HISS predicts that neutral v<sub>Mn</sub> in MnGa<sub>2</sub>O<sub>4</sub> (manganese gallate) (I-4, no. 82) (35-atom supercell) has a computed energy gap between occupied and unoccupied states of 2.677 eV, a cell spin magnetic moment of 18 μ_B and a largest single-site spin moment (m<sub>max</sub>) of 4.284 μ_B.
vdW-DF3-opt1 gives Sn<sub>In</sub> (next to 2 As and 2 Sb) in In<sub>3</sub>Al<sub>3</sub>As<sub>4</sub>Sb<sub>2</sub> (Cm, no. 8) (1 of 9 replaced) a computed energy gap between occupied and unoccupied states of 0.000 eV.